Simulation summary

InGaZnO4 (space group P2/m), Rh on Ga's site, Ga and Zn ordered in rows, charge -1, spin 1/2, about Cs symmetry, nucleus: In with 6 O at 2.15 to 2.23 Å, 3.63 Å from the atom with the most spin, mean of 2 alike by DD-PBE0 on HSE06 geometries (remark: the isotropic part lacks core polarization) → Fermi contact hyperfine parameter a of ¹¹⁵In -4.72 MHz, ¹¹⁵In anisotropic HF coupling A$_{aniso}$ (A∥ = A$_{iso}$ + 2A_aniso) 0.29 MHz
Si$_2$Cl$_6$* → SiCl$_2$SiCl$_3$* + Cl* on the Si-terminated tetragonal MoSi$_2$(112) surface with 3.2 N(CH$_3$)$_2$/nm² preadsorbed, periodic surface cell of 1.24 square nanometres by harmonic transition-state theory on RPBE//rev-vdW-DF2 (remark: the barrier may be too low, as DFT didn't follow the whole path; may be too fast, as any rise to the separated fragments isn't counted) → log₁₀ of the reaction probability per gas-surface collision at 300 °C, without blocking by the layer -15.8
the aqueous equilibrium [Ge(H2O)4]²⁺ + C3H2O4²⁻ ⇌ [Ge(C3H2O4)(H2O)] + 3 H2O, ligand, in any protonation state: malonate by LC-ωPBE-D3(BJ)/SMD//B3LYP-D4 with no outer waters (remark: the same calculation in ωB97M-V/SMD missed its lab check; the method's mean absolute error on like measurements is 10.4 log units) → decadic logarithm of the complexation constant at 25 °C 30.5
aqueous [Ir(C$_2$H$_8$N$_2$)(H$_2$O)$_4$]³⁺ ion, octahedral, singlet, ligand bound by 2 amine N; ligand, in any protonation state: ethylenediamine by B3LYP-D4/C-PCM with no outer waters → highest harmonic vibrational frequency 3775 1/cm
non-crystalline Ga$_2$O$_3$, O atom (bonded to 3 Ga; 2.73 Å from the defect) at an O vacancy (charge +2; the missing O was bonded to 3 Ga; nearest metals Ga at 2.2 Å, Ga at 2.5 Å, Ga at 2.5 Å, Ga at 3.0 Å and Ga at 3.6 Å) by LAK on r2SCAN geometries (remark: such values missed their lab check; a learned potential made the glass) → NQCC C_Q for ¹⁷O 5.88 MHz
a single Pd adatom at a close-packed step of Ir(100) by RPBE → adatom energy at the step bottom relative to the terrace -0.145 eV
β-ZrF4(-111), ligand transfer F* + SiBr4 → Br* + SiFBr3, which hands Br to a top Zr atom (originally bonded to 6 F), 1.80 nm² cell by r2SCAN+rVV10 → d_Br-Zr (new bond, product) 2.48 Å
an extra Rh atom in amorphous AlN, charge +1, Fermi level at mid-gap, mean over cells' lowest sites by PBEsol on r2SCAN geometries (remark: not checked against measurements; a learned potential made the glass; the glass settled further in some cells) → solution energy relative to bulk Rh 1.85 eV, solution energy relative to an isolated Rh atom -4.82 eV
the reaction SiBr3N(CH3)2* → SiBr2N(CH3)2* + Br* on Si-terminated HfSi(210) (axes b < c < a) by rev-vdW-DF2 (remark: this method missed its lab check; the saddle is mainly another motion than the bond's breaking) → forward activation barrier from the adsorbed reactant 0.13 eV, transition-state energy referenced to the vapor-phase reactant -0.98 eV
RuSi (space group Pm-3m), Ni on Si's site by r2SCAN (remark: not checked against measurements; may not be converged with the cell's size) → heat of solution of nickel (references: bulk Ni and bulk Si) 0.76 eV
AlN(0001), with NH2 on three in four of the top Al atoms and NH3 on the rest, Al atom (bonded to 3 C, and to N of the surface) of intact adsorbed AlEt3, coverage 1.00 per nm² by PBEsol ΔSCF on r2SCAN+rVV10 geometries (remark: its lab check passed, but had no case like this; the slab has an unscreened polarization field; the slab's own field lowers the top's lines by roughly 0.55 eV against the substrate's; its calibration, in a metal, may not carry over) → binding energy E$_b$ of the aluminum 2p3/2 level with respect to the vacuum level of the surface without adsorbates (calibrated to one measured line) 76.06 eV
clean aluminum (111) surface, ordered monolayer of the sulfonic acid C8H18O3S (R-SO3H → RSO3* + ½ H2, R = octyl), packing density 4.84 molecules/nm², 1 per supercell by r2SCAN+rVV10 on rev-vdW-DF2 geometries (remark: not checked against measurements; a thicker slab binds a little more weakly) → SAM formation energy per molecule vs the unfunctionalized surface and gas-phase precursor (negative if exothermic) -2.65 eV
hydroxylated α-cristobalite SiO$_2$(101) (single silanols, 4.9 OH/nm²), loss peak (mostly the O-H stretch of weakly hydrogen-bonded OH bonded to Si; the higher in wavenumber of 2 such) in the infrared difference spectrum (after less before, reacting groups only, field normal to the surface, 20 cm-1 line width) of the step O-H* + SiMe3(OMe) → O-SiMe2(OMe)* + CH4, slab model with a cell area of 1.6 nm² by r2SCAN+rVV10 (remark: not checked against measurements; the product may have lower forms) → IR intensity loss per cell (equivalent single line of the same peak height) 7.5 km/mol
the gas-phase dissociative ionization e⁻ + LaH(OEt)2 → La(OEt)2 + H⁺ + 2 e⁻ by ωB97M-V//ωB97X-D3(BJ) (remark: not checked against measurements) → reaction threshold energy from thermochemistry at 0 K 16.34 eV
reaction of aqueous F⁻ and NH$_4$⁺ with Si(SiH$_3$)F$_2$-H that breaks its Si-H bond (a cluster representing silicon), with 3 extra water molecules treated explicitly, 1 mol L⁻¹ preassembled etchant, via an associative pathway by ωB97M-V/SMD//B3LYP-D4 (remark: this method missed its lab check) → electronic energy change on forming the reactant complex from the isolated reactants -32.0 kJ mol⁻¹, electronic energy of the first transition state relative to the separated reactants (Si-F forms and Si-O forms) -11.1 kJ/mol, electronic energy of the intermediate adduct with respect to the isolated reactants -47.6 kJ mol⁻¹, electronic energy of the second transition state relative to the separated reactants (Si-H breaks and 3 H transfers) 12.3 kJ/mol, relative electronic energy of the product complex (separated reactants set to zero) -145.4 kJ mol⁻¹
InN(0001) with adsorbed H, reaction H* + H* → H2(g) (recombinative desorption) at two neighbouring top atoms (In-H and In-H), θ_H = 0.75 ML, cell area 1.30 nm² by r2SCAN+rVV10 (remark: this method missed its lab check on barriers) → E$_{act}$ 1.25 eV
amorphous mixed oxide of indium, gallium and zinc in the atomic proportions 5:1:3, O atom (bonded to 1 In, 1 Ga and 1 Zn at 1.87 to 2.07 Å), pristine structure from quench run 5 by LAK on r2SCAN geometries (remark: such values missed their lab check; a learned potential made the glass) → NQCC C_Q for ¹⁷O 4.74 MHz
monoclinic HfO2 (space group P21/c), C on O's site next to Nb on Hf's site, charge 0, spin 1/2, on the O site with 4 Hf at a mean 2.20 Å, about C1 symmetry, nucleus: O with 3 Hf at 2.12 to 2.26 Å and 1 Nb at 2.30 Å, 2.61 Å from the atom with the most spin by HSE06 (remark: this charge is never the stable one) → p contribution to the site's PAW-sphere spin magnetisation 0.022 electrons
Ni at an Al site of the [1-10] Σ3 (112) symmetric tilt grain boundary in ordered L1_2 Al$_3$Sc, solute concentration at the boundary of 1 atom/1.64 nm² by r2SCAN (remark: not checked against measurements; the host has moments that may be an artifact; the cut leaves faces that lie above the crystal's plain ones) → change in ideal work of separation per segregant atom, Rice-Wang thermodynamic model, segregant remaining at its as-fractured site (negative if embrittling) 0.62 eV, Δ(2γ_int), solute left at its as-cleaved site 0.06 J/m2, surface binding energy of the solute with respect to a substitutional site in bulk Al$_3$Sc, solute left in place on cleavage, negative for binding 0.42 eV
Ge(100)-(2×1), with one SH and one H on each dimer, and every SH on the same side of the row, band of the Ge-S stretch of SH bonded to Ge (2 modes per cell) at the reacting site after the step S-H* + Hf(NMe2)4 → S-Hf(NMe2)3* + HNMe2, 1.3 nm² cell by r2SCAN+rVV10 (remark: the product may have lower forms) → harmonic band position averaged over modes with intensities as weights 369 1/cm, harmonic wavenumber with deuterium substituted for hydrogen 365 1/cm
P21/c ZrO$_2$ with N substituting on 3.12% of anion sites, charge-balanced by O vacancies at 1.56% site concentration, constrained to polar-phase (001) (ε$_{biaxial}$ = -2%), own most stable orientation, Zr$_{32}$O$_{61}$N$_2$ per cell by r2SCAN+rVV10 (remark: not checked against measurements) → relative energy with respect to the ferroelectric Pca2_1 film -28.7 meV per formula unit
the gas-phase oxidative addition RhCl(CO)2 + GeH4 → RhH(GeH3)Cl(CO)2 by ωB97M-V//ωB97X-D3(BJ) (remark: this method missed its lab check on activation energies) → singlet TS enthalpy at 298 K with respect to the isolated reactants (step 2 of 2) -74.4 kJ mol⁻¹
Cu diffusing along the (11-22)[1-100] STGB of hcp Ru by PBEsol (remark: the same calculation in r2SCAN missed its lab check) → [1-100] diffusion activation energy, migration plus any defect formation 4.29 eV, [11-2-3] diffusion activation energy, migration plus any defect formation 3.71 eV, change in diffusion activation energy from bulk to boundary (direction of lowest activation energy) -1.31 eV, Q$_{gb}$,min − Q$_{bulk}$ + E$_{seg}$ -1.58 eV
OH-terminated bixbyite In$_2$O$_3$(111) with a bridging OH density of 3.4 nm⁻², Cl atom (in Cl3Hf; bonded to Hf; accepting an H bond from O; one of 2 alike) of reacted HfCl4 (split into Cl3Hf (on In and O) and Cl (on In)), coverage 0.56 × 10¹⁴ cm⁻² by HSE06 ΔSCF on r2SCAN+rVV10 geometries (remark: not checked against measurements; other products may be lower) → Cl 2p3/2 core-level shift (CLS) from the line of Cl bound to Hf in gas-phase HfCl$_4$ -3.48 eV
HfN (hafnium nitride) (space group Fm-3m, cubic), Ta substituting for Hf at the cation-centred (111) coherent twin boundary by RPBE on r2SCAN geometries (remark: not checked against measurements; the reference site may not be converged) → E$_{seg}$ at the site nearest the fault plane, negative for binding -0.089 eV
bare Ta(110), S atom (bonded to 4 Ta of the surface) of reacted H2S (split into S (on Ta) and 2 × H (on Ta)), coverage 0.81 per nm² by r2SCAN ΔSCF on r2SCAN+rVV10 geometries (remark: other products may be lower) → S 2p3/2 BE (vs. E$_F$, one-point calibration to experiment) 161.45 eV
4H-silicon carbide, O$_{\mathrm{i}}$-v$_{\mathrm{Si}}$ associate, cubic-like Si lattice site (k), N↑ − N↓ = 1 at charge -1 and 0 at charge -2 (moments in μB), local-minimum but not lowest-energy structure at charge -1 by HSE06 (remark: the same atoms are lower as another defect; such barriers missed their lab check, and real ones can be far lower) → classical barrier for electron capture at charge state -1 (configuration-coordinate diagram) 0.02 eV, ΔE$_b$ for e⁻ capture (Marcus), initial charge state -1 0.02 eV
bare, unpassivated amorphous Al$_2$O$_3$, Cl atom (bonded to Al, and to Al of the surface; Cl-Al 2.28 Å, Cl-surface Al 2.29 Å) of intact adsorbed AlCl3, coverage 0.90 × 10¹⁴ cm⁻² by r2SCAN on r2SCAN+rVV10 geometries (remark: one small patch, and a learned potential made the glass; partly dissociated, with a bond stretched by over 18%; a bond of the surface opens) → ground-state Bader charge of Cl -0.82 e, atoms-in-molecules (AIM) charge on Cl with the core vacancy present and its charge counted -0.02 e, increase in the adsorbate's Bader electron population with the core hole (an overestimate of the charge transfer) 0.15
polar o-Hf$_{0.75}$Zr$_{0.25}$O$_2$ with 6.25% of the cations replaced by Ga and 1.56% of the O sites left vacant as compensation, σ = 0, Hf$_{23}$Zr$_7$Ga$_2$O$_{63}$ SQS (one configuration), lowest path found for P reversal of 32 f.u., no constraint on the path by HSE06 on r2SCAN+rVV10 geometries (remark: the saddle is unconfirmed) → theoretical band gap E$_g$ (at the transition state) 5.44 eV
S-for-anion substituted P42/nmc HfO$_2$, 6.25% of the anion sites, Hf$_{32}$O$_{60}$S$_4$ periodic cell, no epitaxial constraint, relaxed lattice by r2SCAN (remark: the same calculation in r2SCAN+rVV10 missed its lab check; the tetragonal cell is distorted, and is tetragonal only on average) → E − E_Pca2_1 44.6 meV per formula unit
Ca-substituted ZnS in the rocksalt structure (Ca cation-site fraction 50%), σ = 0, single SQS configuration, Zn$_{24}$Ca$_{24}$S$_{48}$ by PBEsol (remark: not checked against measurements) → unit-cell edge length a 5.409 Å
zinc-blende InP (space group F-43m), P on In's site next to P on In's site, charge +1, spin 1/2, about C1 symmetry, nucleus: P with 3 In at 2.55 to 2.56 Å and 1 P at 2.63 Å, with the most spin by HSE06 (remark: this charge is never the stable one; the isotropic part lacks core polarization) → ³¹P isotropic hyperfine interaction a$_{iso}$ 939 MHz, ³¹P anisotropic hyperfine coupling constant b (A∥ = a + 2b) 91.6 MHz